When In₂GaPAs₂ (Imm2, No. 44) is calculated with DFT (PBEsol), the volume is 25.3 A^3/atom.